Relaxed structures from a DFT study of COOH adsorbed on Ir(211) precovered with 12.8 F per nm²

They can include metastable forms and reference structures, such as a clean host or a free molecule. Learned potentials proposed many of the starting structures, and made any amorphous part.

A slab (CF14HIr72O2), relaxed in rev-vdW-DF2 with the first 36 atoms held:
90
Lattice="10.5678 0 0 -2.1136 10.3543 0 0 0 25" pbc="T T F"
Ir 9.511 0.863 6
Ir 7.397 2.589 6
Ir 5.284 4.314 6
Ir 3.17 6.04 6
Ir 1.057 7.766 6
Ir -1.057 9.492 6
Ir 3.523 0 6.788
Ir 1.409 1.726 6.788
Ir -0.705 3.451 6.788
Ir 7.75 5.177 6.788
Ir 5.636 6.903 6.788
Ir 3.523 8.629 6.788
Ir 5.988 0.863 7.575
Ir 3.875 2.589 7.575
Ir 1.761 4.314 7.575
Ir -0.352 6.04 7.575
Ir 8.102 7.766 7.575
Ir 5.988 9.492 7.575
Ir 0 0 8.363
Ir 8.454 1.726 8.363
Ir 6.341 3.451 8.363
Ir 4.227 5.177 8.363
Ir 2.114 6.903 8.363
Ir 0 8.629 8.363
Ir 2.466 0.863 9.151
Ir 0.352 2.589 9.151
Ir 8.806 4.314 9.151
Ir 6.693 6.04 9.151
Ir 4.579 7.766 9.151
Ir 2.466 9.492 9.151
Ir 7.045 0 9.938
Ir 4.932 1.726 9.938
Ir 2.818 3.451 9.938
Ir 0.705 5.177 9.938
Ir -1.409 6.903 9.938
Ir 7.045 8.629 9.938
Ir 9.504 0.853 10.733
Ir 7.386 2.581 10.73
Ir 5.274 4.295 10.736
Ir 3.175 6.016 10.716
Ir 1.049 7.758 10.681
Ir -1.076 9.486 10.712
Ir 1.403 1.705 11.519
Ir 9.86 3.441 11.511
Ir 7.733 5.166 11.517
Ir 5.621 6.882 11.513
Ir 3.496 8.601 11.508
Ir 1.386 10.326 11.515
Ir 5.957 0.843 12.272
Ir 3.869 2.555 12.316
Ir 1.752 4.306 12.3
Ir -0.36 6.043 12.294
Ir 8.097 7.77 12.311
Ir 5.967 9.476 12.257
Ir 2.084 6.874 13.013
Ir -0.018 8.6 13.025
Ir 0.031 0.043 13.085
Ir 8.484 1.78 13.053
Ir 6.384 3.476 13.093
Ir 4.254 5.181 13.093
Ir 2.506 0.851 13.832
Ir 0.399 2.633 13.814
Ir 8.857 4.379 13.801
Ir 6.722 6.096 13.812
Ir 4.555 7.768 13.798
Ir 2.459 9.464 13.821
Ir 4.906 1.591 14.596
Ir 2.786 3.395 14.576
Ir 0.769 5.284 14.575
Ir -1.35 6.998 14.578
Ir 6.944 8.572 14.603
Ir 4.858 10.221 14.604
F 8.186 1.46 15.113
F 6.13 3.161 15.164
F 4.08 4.867 15.187
F 8.224 10.072 15.172
F 2.145 0.372 15.649
F 4.091 7.288 15.613
F 2.013 8.919 15.621
F 0.029 2.268 15.654
F 8.605 4.063 15.675
F 6.478 5.729 15.683
F 2.555 3.063 16.424
F 0.973 5.461 16.43
F -1.245 7.292 16.433
C 5.146 9.488 16.449
F 4.829 1.195 16.515
O 6.181 8.756 16.552
H 5.789 0.035 17.228
O 4.433 9.771 17.483

A slab (CF14HIr72O2), relaxed in rev-vdW-DF2 with the first 36 atoms held:
90
Lattice="10.5678 0 0 -2.1136 10.3543 0 0 0 25" pbc="T T F"
Ir 9.511 0.863 6
Ir 7.397 2.589 6
Ir 5.284 4.314 6
Ir 3.17 6.04 6
Ir 1.057 7.766 6
Ir -1.057 9.492 6
Ir 3.523 0 6.788
Ir 1.409 1.726 6.788
Ir -0.705 3.451 6.788
Ir 7.75 5.177 6.788
Ir 5.636 6.903 6.788
Ir 3.523 8.629 6.788
Ir 5.988 0.863 7.575
Ir 3.875 2.589 7.575
Ir 1.761 4.314 7.575
Ir -0.352 6.04 7.575
Ir 8.102 7.766 7.575
Ir 5.988 9.492 7.575
Ir 0 0 8.363
Ir 8.454 1.726 8.363
Ir 6.341 3.451 8.363
Ir 4.227 5.177 8.363
Ir 2.114 6.903 8.363
Ir 0 8.629 8.363
Ir 2.466 0.863 9.151
Ir 0.352 2.589 9.151
Ir 8.806 4.314 9.151
Ir 6.693 6.04 9.151
Ir 4.579 7.766 9.151
Ir 2.466 9.492 9.151
Ir 7.045 0 9.938
Ir 4.932 1.726 9.938
Ir 2.818 3.451 9.938
Ir 0.705 5.177 9.938
Ir -1.409 6.903 9.938
Ir 7.045 8.629 9.938
Ir 9.508 0.853 10.682
Ir 7.377 2.59 10.704
Ir 5.263 4.297 10.729
Ir 3.162 6.02 10.727
Ir 1.047 7.739 10.733
Ir -1.055 9.466 10.7
Ir 1.393 1.7 11.505
Ir 9.848 3.43 11.512
Ir 7.747 5.149 11.515
Ir 5.625 6.882 11.509
Ir 3.52 8.612 11.503
Ir 1.4 10.337 11.5
Ir 6.011 0.849 12.264
Ir 3.871 2.573 12.308
Ir 1.717 4.304 12.316
Ir -0.348 6.036 12.337
Ir 8.105 7.757 12.296
Ir 6.006 9.492 12.33
Ir 8.446 1.704 13.012
Ir 0.047 8.674 13.043
Ir 8.445 10.325 13.005
Ir 6.378 3.494 13.07
Ir 4.25 5.218 13.075
Ir 2.159 6.941 13.054
Ir 2.473 0.877 13.808
Ir 0.334 2.519 13.804
Ir 8.84 4.28 13.829
Ir 6.724 6.067 13.793
Ir 4.612 7.804 13.793
Ir 2.506 9.541 13.79
Ir 7.057 0.083 14.57
Ir 4.864 1.664 14.558
Ir 2.761 3.332 14.566
Ir 9.062 6.858 14.579
Ir 7.154 8.668 14.583
Ir 0.662 4.918 14.778
F 3.982 4.902 15.15
F 1.902 6.56 15.102
F -0.177 8.356 15.103
F 6.02 3.236 15.164
F -0.15 1.883 15.582
F 2.21 9.105 15.637
F 2.125 0.461 15.661
F 8.466 3.816 15.679
F 6.391 5.711 15.651
F 4.392 7.534 15.685
F 6.459 10.088 15.95
F 5.949 0.799 16.178
F -0.546 6.005 16.213
F 7.938 7.843 16.248
C 1.095 3.936 16.506
O 2.156 3.256 16.553
H -0.443 4.562 17.384
O 0.359 4.015 17.571

A slab (CF14HIr72O2), relaxed in rev-vdW-DF2 with the first 36 atoms held:
90
Lattice="10.5678 0 0 -2.1136 10.3543 0 0 0 25" pbc="T T F"
Ir 9.511 0.863 6
Ir 7.397 2.589 6
Ir 5.284 4.314 6
Ir 3.17 6.04 6
Ir 1.057 7.766 6
Ir -1.057 9.492 6
Ir 3.523 0 6.788
Ir 1.409 1.726 6.788
Ir -0.705 3.451 6.788
Ir 7.75 5.177 6.788
Ir 5.636 6.903 6.788
Ir 3.523 8.629 6.788
Ir 5.988 0.863 7.575
Ir 3.875 2.589 7.575
Ir 1.761 4.314 7.575
Ir -0.352 6.04 7.575
Ir 8.102 7.766 7.575
Ir 5.988 9.492 7.575
Ir 0 0 8.363
Ir 8.454 1.726 8.363
Ir 6.341 3.451 8.363
Ir 4.227 5.177 8.363
Ir 2.114 6.903 8.363
Ir 0 8.629 8.363
Ir 2.466 0.863 9.151
Ir 0.352 2.589 9.151
Ir 8.806 4.314 9.151
Ir 6.693 6.04 9.151
Ir 4.579 7.766 9.151
Ir 2.466 9.492 9.151
Ir 7.045 0 9.938
Ir 4.932 1.726 9.938
Ir 2.818 3.451 9.938
Ir 0.705 5.177 9.938
Ir -1.409 6.903 9.938
Ir 7.045 8.629 9.938
Ir 9.484 0.856 10.706
Ir 7.377 2.571 10.733
Ir 5.27 4.293 10.736
Ir 3.174 6.02 10.704
Ir 1.047 7.75 10.68
Ir -1.071 9.478 10.686
Ir 1.393 1.694 11.5
Ir 9.861 3.438 11.507
Ir 7.746 5.182 11.513
Ir 5.631 6.888 11.513
Ir 3.498 8.613 11.491
Ir 1.381 10.331 11.501
Ir 5.96 0.863 12.339
Ir 1.801 4.28 12.287
Ir -0.33 6.039 12.32
Ir 5.965 9.501 12.303
Ir 3.883 2.567 12.368
Ir 8.103 7.784 12.366
Ir 2.121 6.891 13.013
Ir -0.015 8.607 13.007
Ir 8.433 10.334 13.023
Ir 8.492 1.79 13.055
Ir 6.392 3.525 13.067
Ir 4.273 5.221 13.059
Ir 2.426 0.812 13.801
Ir 0.364 2.563 13.781
Ir 8.853 4.35 13.798
Ir 6.745 6.103 13.812
Ir 4.539 7.781 13.791
Ir 2.422 9.46 13.783
Ir 4.82 1.558 14.634
Ir 2.693 3.325 14.616
Ir 0.792 5.256 14.594
Ir 6.959 8.767 14.586
Ir 4.83 10.26 14.576
Ir -1.21 6.947 14.655
F 8.171 1.505 15.103
F 6.093 3.169 15.096
F 3.998 4.88 15.128
F 1.958 0.244 15.587
F -0.015 2.087 15.601
F 2.01 9.004 15.616
F 8.648 4.117 15.702
F 6.503 5.804 15.693
F 4.206 7.325 15.705
F 8.301 8.156 15.986
C 1.067 6.625 16.076
F 5.836 0.642 16.216
F 3.7 2.387 16.201
F 1.528 4.11 16.196
O -0.032 7.193 16.343
F 6.006 9.365 16.259
H 2.98 6.744 16.378
O 2.07 6.738 16.855

A slab (CF14HIr72O2), relaxed in rev-vdW-DF2 with the first 36 atoms held:
90
Lattice="10.5678 0 0 -2.1136 10.3543 0 0 0 25" pbc="T T F"
Ir 9.511 0.863 6
Ir 7.397 2.589 6
Ir 5.284 4.314 6
Ir 3.17 6.04 6
Ir 1.057 7.766 6
Ir -1.057 9.492 6
Ir 3.523 0 6.788
Ir 1.409 1.726 6.788
Ir -0.705 3.451 6.788
Ir 7.75 5.177 6.788
Ir 5.636 6.903 6.788
Ir 3.523 8.629 6.788
Ir 5.988 0.863 7.575
Ir 3.875 2.589 7.575
Ir 1.761 4.314 7.575
Ir -0.352 6.04 7.575
Ir 8.102 7.766 7.575
Ir 5.988 9.492 7.575
Ir 0 0 8.363
Ir 8.454 1.726 8.363
Ir 6.341 3.451 8.363
Ir 4.227 5.177 8.363
Ir 2.114 6.903 8.363
Ir 0 8.629 8.363
Ir 2.466 0.863 9.151
Ir 0.352 2.589 9.151
Ir 8.806 4.314 9.151
Ir 6.693 6.04 9.151
Ir 4.579 7.766 9.151
Ir 2.466 9.492 9.151
Ir 7.045 0 9.938
Ir 4.932 1.726 9.938
Ir 2.818 3.451 9.938
Ir 0.705 5.177 9.938
Ir -1.409 6.903 9.938
Ir 7.045 8.629 9.938
Ir 9.501 0.839 10.726
Ir 7.385 2.576 10.723
Ir 5.278 4.293 10.707
Ir 3.151 6.037 10.706
Ir 1.034 7.745 10.732
Ir -1.078 9.475 10.739
Ir 1.401 1.708 11.515
Ir 9.861 3.432 11.464
Ir 7.709 5.18 11.483
Ir 5.609 6.874 11.517
Ir 3.507 8.615 11.513
Ir 1.4 10.347 11.508
Ir 5.97 0.866 12.264
Ir 3.848 2.592 12.305
Ir 1.747 4.316 12.297
Ir -0.376 6.081 12.278
Ir 6 9.447 12.296
Ir 8.084 7.768 12.391
Ir 8.5 1.77 13.048
Ir 4.2 5.144 13.034
Ir 0.022 0.044 13.062
Ir 6.349 3.472 13.076
Ir 2.143 6.931 13.056
Ir 0.037 8.704 13.055
Ir 8.805 4.318 13.728
Ir 2.508 0.923 13.822
Ir 0.373 2.638 13.796
Ir 6.662 6.03 13.825
Ir 4.574 7.747 13.814
Ir 2.502 9.54 13.81
Ir 0.601 5.087 14.539
Ir 4.919 1.685 14.578
Ir 2.844 3.549 14.571
Ir 9.083 6.698 14.611
Ir 4.876 10.272 14.574
Ir 6.88 8.53 14.711
F 8.221 1.493 15.138
F 1.845 6.607 15.135
F -0.227 8.306 15.073
F 8.2 10.089 15.119
F 6.225 3.152 15.211
F 4.169 7.221 15.627
F 2.15 0.55 15.666
F 0.059 2.314 15.679
F 6.281 5.579 15.662
F 2.139 9.105 15.651
F -0.415 5.646 16.239
F 8.088 7.549 16.179
F 3.005 3.815 16.429
F 4.718 1.338 16.501
C 5.006 9.646 16.469
O 6.032 8.922 16.624
H 5.63 0.238 17.166
O 4.269 9.977 17.465
